Calculated properties

formula	space group	theory	density ρ [g cm⁻³]	signed distance to the hull of all other phases (positive above) [meV per atom]	cohesion energy [eV per atom]
RbGd2F7	C2/m	DFT (PBE)	4.79	3	5.45